First-principles data

Crystal; System; Functional; Remark; Common logarithm of the net per-site reaction rate in s⁻¹ at 150 °C, competition from other reactions ignored; Common logarithm of the net per-site reaction rate in s⁻¹ at 250 °C, competition from other reactions ignored; Common logarithm of the net per-site reaction rate in s⁻¹ at 350 °C, competition from other reactions ignored
a-HfO2 (6.7 OH/nm²); "reaction O-H* + Hf(NMe2)4 → O-Hf(NMe2)3* + HNMe2 (Hf(NMe2)4 = tetrakis(dimethylamido)hafnium) at a full inhibitor layer of CF3C2H4SH (bound by CF3C2H4SH + OH* → C3H4SF3* + H2O; 3.3 per nm²), 1.19 nm² cell, gas at 10 Pa"; transition-state theory on rev-vdW-DF2//r2SCAN+rVV10; "not checked against measurements; an unconfirmed saddle; one patch of a glass that a learned potential made; the separated products may be too high; with estimated vibrations"; -11.4; -10.8; -10.3